Q: What does PBEsol give for an SnS-type monolayer of GeSe (at +4% strain along the zigzag axis with the other axis held, relaxed from a polar start) (remark: not checked against measurements; another form is lower than the polar one)?
A: The 2D stress along the armchair axis (positive if tensile) is 0.78 N/m and the 2D stress along the zigzag axis (positive if tensile) is 2.03 N/m.